We ran transition-state theory on r2SCAN+rVV10 on H2O adsorbed on a full inhibitor layer of 1,2,4-triazole (bound by triazole + OH* → C2H2N3* + H2O; 3.4 per nm²) on amorphous SiO2 with 4.1 OH per nm² (1.45 nm² cell, gas at 10 Pa) (remark: this method missed its lab check on layers' densities and losses; one patch of a glass that a learned potential made; the slab has a lower form) and found that its lg θ$_{eq}$ for molecular adsorption at 250 °C, with no reactions considered is -6.6.